First-principles data

## OH-terminated amorphous HfO2 (6.7 OH nm⁻²), (cyclopentadienyl)tris(dimethylamido)hafnium adsorbed on a full inhibitor layer of benzotriazole (bound by benzotriazole + OH* → C6H4N3* + H2O; 4.2 per nm²), less one molecule per cell,, cell footprint 1.19 nm²
HSE06-D3(BJ)//r2SCAN+rVV10 results
remark: not checked against measurements; one patch of a glass that a learned potential made
molecular adsorption energy (negative if bound): -0.89 eV

## bare Ru(0001), reaction Rh(acac)3 → C15H20O6Rh* + H* (by C-H scission; Rh(acac)3 = tris(acetylacetonato)rhodium) at a full inhibitor layer of aniline (bound by aniline → C6H6N* + ½ H2; 1.9 per nm²), less one molecule per cell,, 1.57 nm² cell, gas at 10 Pa
transition-state theory on rev-vdW-DF2//r2SCAN+rVV10 results
remark: not checked against measurements; with estimated vibrations
Arrhenius activation energy of the reaction from the adsorbed state (250 °C): 0.26 eV
log10 of the rate constant of the reaction from the adsorbed state in s⁻¹ (250 °C): 10.6
log10 of the reverse rate constant in s⁻¹ (250 °C): 7.4
log10 of the reaction probability per collision (250 °C): 0.0